Computed values

ordered MgAl0.75In0.25 [R-3m]
functional: PBE
near-Fermi-level density of states (DOS, window half-width ≈ 0.4 eV): 0.414 states/eV per atom

HfO2 [P42/nmc], (100) surface, 7.1 Å film
functional: RPBE
IP: 5.6 eV

Y2ScIn2N5 [Immm]
functional: MACE-MPA-0 (machine-learned potential)
E_form: -1.0 eV/atom

ZrTiO4 [I41/a]
functional: r2SCAN
mean atomic volume: 11 Å³ per atom

HfVO4 [P21], (100) surface, 4.8 Å film
functional: PBEsol
magnetic moment: 0.2 Bohr magnetons per atom

Sc2Te3 [R-3m], sheet, 1 layer
functional: vdW-DF-cx
IP: 5.2 eV

GaAl3Sb3As [Pm]
functional: PBEsol
Vickers hardness (empirical model): 4.628 GPa
polycrystalline longitudinal elastic wave velocity v_l: 4.679 km s⁻¹
polycrystalline transverse sound velocity: 2.619 km s⁻¹
elastic-constant Debye temperature T_D: 287.7 K

3R-tantalum(IV) sulfide, 2D sheet, 2 layers
functional: r²SCAN+D3(BJ)
near-Fermi-level density of states (DOS, window half-width ≈ 0.2 eV): 0.753 states/eV per atom

MoWCSi [P31m]
functional: PBEsol
mean atomic volume: 12 Å³ per atom

Pt3ZnO6 [Cmmm], neutral vacancy on the Pt sublattice (V_Pt) (4-fold site), 30-atom cell
functional: HSE06
theoretical widest DOS gap near the Fermi level E_F: 1.635 eV
theoretical gap between the highest occupied and lowest unoccupied levels: 0.000 eV
cell spin magnetic moment: 1.998 Bohr magnetons
largest on-site spin moment: 0.474 Bohr magnetons

TaWN2 [Cm]
functional: PBEsol
cell parameter a: 13.32 angstrom
b-axis length: 3.025 angstrom
lattice constant c: 5.247 angstrom
mass per unit volume: 13.36 g/cm^3
average nearest-neighbour interatomic distance: 1.965 angstrom
conventional-cell β: 112.6 deg

ordered Ge0.25Si0.75 [R3m], P atom occupying a Si lattice site (P_Si) (next to 3 Ge and 1 Si), under +4.5% of biaxial strain in the (0001) plane ({111} on the underlying cubic axes), 1 in 21
functional: PBE
cell parameter a: 4.096 angstrom
lattice constant c: 18.72 angstrom
mean dopant–neighbour distance over the 4 closest atoms: 2.464 angstrom
atomic volume change ΔΩ/Ω_0: -0.860 %

Pb2TiSnO6 [Amm2]
functional: PBE
mean atomic volume: 14 Å³ per atom

cubic strontium difluoride(111), 13.3 Å film
functional: HSE06@PBE
theoretical smallest direct gap: 8.533 eV

wurtzite GaP [P63mc], (10-10) surface, 16.6 Å film
functional: HSE06@PBE
CBM depth below vacuum: 3.5 eV
experiment: GaP (F-43m): electron affinity = 4 eV (300 K)

ordered Zr0.5Hf0.5O2(010) [P2_1/m], 6.9 Å film
functional: MS2
remark: doubtful: it includes the strain energy of another functional's geometry
surface energy σ: 1.4 J/m²

InGaSSe [R3m]
functional: revPBE+D3(BJ)+SOC
m_e*: 0.13 m₀

SnNbS4 [P3m1], Cr atom occupying a Nb lattice site (Cr_Nb), 1 in 4
functional: LDA
remark: doubtful: it includes the strain energy of another functional's geometry
substitution energy: 1.8 eV

WTiO4(001) [P2_1/c], 9.8 Å film
functional: PBEsol
average nearest-neighbour interatomic distance: 1.881 angstrom
film thickness measured between the outermost atomic centers: 9.073 angstrom
smallest interatomic separation: 1.778 angstrom

Cs2CaHgF6 [Fm-3m]
functional: SevenNet-l3i5 (machine-learned potential)
bulk modulus B_0: 45 GPa

alpha-quartz germanium oxide(0001) [P3_221], 7.7 Å film
functional: HSE06@PBE
theoretical smallest direct gap: 4.270 eV
experiment: bulk GeO2 (hexagonal, quartz type, P3121): band gap = 6.6 eV

WZ indium(III) arsenide(10-10), 7.4 Å film
functional: r2SCAN
CBM depth below vacuum: 4.0 eV
experiment: InAs (F-43m): electron affinity = 4.9 eV (300 K)

SrTiO3 (strontium titanium oxide) [R3m], neutral vacancy on the Ti sublattice (V_Ti), 35-atom cell
functional: PBEsol
remark: doubtful
cell spin magnetic moment: 4 Bohr magnetons

rock-salt strontium sulphide(001), 9.0 Å film
functional: PBE+D3(BJ)
IP: 4.5 eV

Au2CuSn3 [P63/mcm], Ag substituting for Cu, 16.7% Ag
functional: PBE
near-Fermi-level density of states (DOS, window half-width ≈ 0.4 eV): 0.368 states/eV per atom

tetradymite-type Bi2SeTe2, 2D sheet, 1 layer
functional: r²SCAN+D3(BJ)
IP: 5.6 eV

CdZnSiO4 [I212121]
functional: LDA
remark: doubtful: it includes the strain energy of another functional's geometry
E_form: -2.2 eV/atom

RuCo4Si10 [C2/m], Pd substituting for Co (site 1 of 2), 1 in 8
functional: PBE
near-Fermi-level density of states (DOS, window half-width ≈ 0.4 eV): 0.393 states/eV per atom

ZrNbC2 [R-3m]
functional: SCAN
near-Fermi-level density of states (DOS, window half-width ≈ 0.4 eV): 0.298 states/eV per atom

ScInN2 [C2/m], (100) surface, 13.6 Å film
functional: LDA
surface energy σ: 1.2 J/m²

LuScSbBi [R3m]
functional: PBE
near-Fermi-level density of states (DOS, window half-width ≈ 0.2 eV): 0.177 states/eV per atom
average v_F: 6.656 10⁵ m/s

HfZrSn2Se8 [C2]
functional: PBE
m_e*: 0.64 m₀